Task: estimate the optB88-vdW result for a sheet of HfSn3Te2S6 (remark: doubtful: it includes the strain energy of another functional's geometry).
Answer: mixing enthalpy ΔH$_{mix}$ with respect to HfSn$_3$S$_8$ and HfSn$_3$Te$_8$ in the same 2D structure 7.395 meV atom⁻¹